DFT-HSE06 predicts that Se on Si's site next to Se on Si's site in diamond cubic Si in Fd-3m (charge +1, spin 1/2, about D3d symmetry, nucleus: Si with 4 Si at 2.35 to 2.36 Å, 3.86 Å from the atom with the most spin, mean of 6 alike) (remark: probably depends on the cell's size; sensitive to the k-mesh; the isotropic part lacks core polarization) has a ²⁹Si principal hyperfine coupling constant (smallest in magnitude) of -13.9 MHz, an intermediate-magnitude principal value of the ²⁹Si hyperfine tensor of -14.0 MHz and a silicon-29 hyperfine interaction along the principal axis of strongest coupling of -15.3 MHz.